{"compound": "GaAs(110) surface carrying 11.8 adsorbed bromine atoms per nm², with no adsorbates beforehand", "system": "1.35 nm² surface cell", "method": "r2SCAN+rVV10", "remark": "a rebuilt layer, which a real surface needn't reach; from a provisional projection", "mean ICOHP for Br-Ga pairs where the added Br binds to 2 Ga [eV]": -4.07, "mean ICOBI per Br–Ga bond, added Br with 2 Ga neighbors": 0.62}